Simulation summary

Q: What does PBEsol give for ZnPd2Au in I4/mmm, No. 139?
A: The bulk resistivity × MFP, directional mean is 11.81 10⁻¹⁶ Ω m², the in-plane ρλ product is 14.19 10⁻¹⁶ Ω m², the product of resistivity and electron mean free path along the c direction is 8.855 10⁻¹⁶ Ω m², the ν (Hill average) is 0.390, the speed of sound (longitudinal, polycrystalline) is 4.177 km/s and the S-wave velocity of the polycrystalline material is 1.775 km/s.

Q: What does PET-OMAD-S (machine-learned potential) give for Y3LaSe4 in Pm-3m, No. 221?
A: The Hill-averaged shear modulus G_H is 25.18 GPa, the Hill Young's modulus E_H is 68.55 GPa, the frequency of the highest optical mode at Γ in the computed cell is 224.2 cm^-1, the mixing energy relative to LaSe and YSe in the Fm-3m structure is 27.69 meV/atom and the ν (Hill average) is 0.361.

Q: What does r²SCAN give for GaZnScHf in F-43m, No. 216 (remark: without LO-TO splitting)?
A: The highest-frequency Γ mode without LO–TO splitting is 236 cm^-1.

Task: estimate the PBEsol result for ScAgS2 in P-3m1.
Answer: stiffness matrix element C13 58.54 GPa, stiffness matrix element C33 145.4 GPa, stiffness matrix element C44 12.14 GPa, ν (Hill average) 0.370, speed of sound (longitudinal, polycrystalline) 4.899 km/s and S-wave velocity of the polycrystalline material 2.228 km/s

Q: What does PBEsol give for CaBi2O6 in P-31m (remark: without LO-TO splitting)?
A: The highest-frequency Γ mode without LO–TO splitting is 559 cm^-1.

Task: estimate the PET-OMat-S (machine-learned potential) result for Al3CuRu2 in Amm2, No. 38 (remark: doubtful: it relaxed to a cell whose proportions differ from the given one's by over 8%).
Answer: bulk modulus B_0 155 GPa

Q: What does r2SCAN+D3(BJ) give for Zr3S5Te in P3m1, No. 156 (at 1.5 GPa)?
A: The lowest Γ-point phonon frequency excluding acoustic modes (imaginary reported as negative) is 27.62 cm^-1.

Q: What does r²SCAN give for SnCuNi2 in I4/mmm, No. 139 ((001) biaxial strain, ε_∥ = +2%, ε_⊥ = 0)?
A: The mean nearest-neighbor separation is 2.625 Å, the minimum first-shell distance around Cu is 2.625 Å and the longest Cu–X distance (X = first-shell neighbor) is 2.782 Å.

Task: estimate the LDA result for In2AgAsS2 in I-4m2, No. 119.
Answer: bulk modulus B_0 68 GPa

Task: estimate the HSE06 result for Cd3BeS2Se2 in R3m, No. 160.
Answer: heat of formation -0.76 eV per atom

Q: What does HSE06 give for Bi2CaO4 in C2/m, No. 12?
A: The calculated VBM–CBM gap is 2.91 eV.

Q: What does r2SCAN+rVV10 give for Cd6S3Se2Te in P3m1, No. 156?
A: The heat of formation is -0.72 eV per atom.